Computed values

Crystal	Symmetry	Theory	Elongation of the Wulff shape	Particle flatness (Wulff model)	Dominant facet family's share of the equilibrium crystal shape (ECS) area [%]	Surface energy weighted by Wulff facet area fractions [J m-2]	Formation energy of a 5 nm nanoparticle [eV per atom]	Sphericity of the equilibrium crystal shape
Zr6CoIn2	P-62m	r²SCAN	1.13	1	35	1.577	-0.031	0.96
barium terbium aluminum oxide Ba₆Tb₂Al₄O₁₅	P2/c	r²SCAN	1.08	1.087	20	1.13	-3.180	0.93